Calculated properties

Task: estimate the DFT (r2SCAN) result for InGa2As3 (indium gallium arsenide) (space group P3m1).
Answer: calculated band gap 0.3 eV

Q: What does DFT (LDA) give for HgCd3S2Se2 (space group Pmm2) (remark: doubtful: the gap is so narrow that the bands may be crossed or inverted)?
A: The calculated band gap is 0.1 eV.

Task: estimate the vdW-DF-cx result for NbSnS2Se2 (space group P3m1) (+1.6% (0001) biaxial strain, out-of-plane dimension fixed).
Answer: calculated band gap 0.0 eV

Q: What does PW91 give for Cd5HgTe6 (cadmium mercury telluride) (space group C2/m) (under 4 GPa pressure)?
A: The calculated band gap is 0.0 eV.

Task: estimate the r²SCAN+rVV10 result for InVS2Se2 (space group P3m1).
Answer: calculated band gap 0.0 eV

Task: estimate the GW (G₀W₀@PBE) result for Ca2H3NO6 (space group P-62m).
Answer: calculated band gap 6.3 eV

Q: What does DFT (PBEsol) give for a sheet of ZnAl2Se4?
A: The calculated band gap is 0.0 eV.

Task: estimate the DFT (r2SCAN) result for Au2ZnSiS4 (space group I-42m).
Answer: calculated band gap 0.8 eV